DFT results

monoclinic zirconia, Sr substitutional on Zr, charge -1, spin 1/2, about C1 symmetry, nucleus: Zr with 7 O at 2.05 to 2.26 Å, 6.83 Å from the atom with the most spin | DD-PBE0 on HSE06 geometries (remark: this charge is never the stable one) | quadrupole coupling eQVzz/h of ⁹¹Zr: -22.1 MHz | net spin on the atom (in its Voronoi cell): 0.000 electrons